First-principles data

- LiAlSi2O6 (C222): LDA formation energy from the elements -3.04 eV per atom [measured: LiAlSi2O6 (α spodumene, C2/c): formation enthalpy -730.1 kcal/mol (298 K)]
- In2Al2BAs3P2 (No. 8): PET-OMat-S+D3(BJ) (machine-learned potential) G_Hill 38.19 GPa, E_VRH 97.95 GPa, ω_max(Γ) of the simulation cell 659.2 cm⁻¹, mixing energy relative to In2Al2BP5 and In2Al2BAs5 in the Cm structure 12.84 meV per atom, Hill-averaged Poisson ratio 0.282, empirically estimated Vickers hardness 5.767 GPa
- Na2CdSiSe4 (I-42m): r2SCAN average volume per atom 24.0 Å³ per atom
- Au3Sn2Sb (C2/c): r²SCAN+D3(BJ)-ATM calculated band-gap energy 0.00 eV